{"compound": "amorphous InGaZnO4 (cooled at 270 K/ps)", "system": "O atom (bonded to 2 In and 1 Ga; 3.09 Å from the defect) at an O vacancy holding two H (charge +2; as one H on metal and a hydroxyl; the missing O was bonded to 2 In, 1 Ga and 1 Zn; nearest metals Ga at 1.7 Å, Zn at 2.2 Å, In at 2.3 Å, In at 2.3 Å and In at 3.7 Å)", "method": "r²SCAN", "remark": "not checked against measurements; a learned potential made the glass; without the cell's charged background, about 0.2 eV higher per unit of positive charge; with the core hole its sign may differ", "O 1s binding energy shift without final-state effects, relative to the O average in the defect-free film [eV]": -0.04, "initial-state O 1s core-level binding energy shift relative to the same atom in the defect-free structure [eV]": 0.23}